DFT results

Within DFT (LDA), monoclinic ordered BiSbS0.5Te0.5Se2 in Cm, #8 (remark: doubtful: it includes the strain energy of another functional's geometry) is found to have an energy of mixing from Bi2Sb2STe5 and Bi2Sb2SSe5 in the C2/m structure of 3.267 meV/atom.